Calculated properties

NiGaSbS4 in Pbca; r²SCAN+rVV10; computed band gap 0.31 eV
CoTa2O7 in P-1; r²SCAN+U+rVV10; computed band gap 0.29 eV
HgWI6 in P-1; HSE06+D3; computed band gap 1.47 eV
Na3TaS4 in P-421c; r²SCANh; computed band gap 3.19 eV
Ag11Mg11Fe3AlO3F39 in R3; DFT-HSE06; computed band gap 2.57 eV
LiWSbO6 in P312; DD-r²SCANH with spin-orbit coupling; computed band gap 4.59 eV
Ni2CoMoO6 in P-1; r²SCAN+U; computed band gap 0.68 eV
SrCoO2 in Fdd2; r²SCAN+U; computed band gap 2.64 eV
Fe6C in P-31m; DFT-r2SCAN; computed band gap 0.00 eV
KBC2O6 in I-42d; DFT-HSE06; computed band gap 7.18 eV
Nb2VS4 in Pbcm; DFT-HSE06; computed band gap 0.55 eV
MgTi3O4 in P-1; r²SCAN+U; computed band gap 0.73 eV